{"formula": "SrErCd4", "sg": "P6/mmm, no. 191", "xc": "linear response in r²SCAN", "electron-phonon mass enhancement parameter λ at the r2SCAN level": 0.32}
{"formula": "ZnGa2GeN4", "sg": "I-42m", "xc": "HSE06+D3", "atomic volume [Å³ per atom]": 11.1}